{"formula": "tantalum substituting for hafnium near the interface of amorphous HfO₂ on amorphous SiO₂", "case": "distance to interface 2 = 0.1 Å, in a-HfO₂, O coordination number 7", "xc": "r²SCAN", "remark": "one site in one model; shallow levels aren't counted; includes a wider rearrangement of the stack", "stable charge state at the VBM of amorphous HfO₂ [e]": 1, "stable charge state with the Fermi level at the conduction band minimum of a-HfO₂ [e]": -3}
{"formula": "interstitial H near the interface of amorphous HfO2 on amorphous Al2O3", "case": "1.9 Å into the amorphous Al2O3 from interface 1, bonded to 1 O at charge +1, bonded to 2 Al at charge -1", "xc": "r²SCAN", "remark": "one site in one model; shallow levels aren't counted", "stable charge state at the VBM of amorphous HfO₂ [e]": 1, "stable charge state with the Fermi level at the conduction band minimum of a-HfO₂ [e]": -1}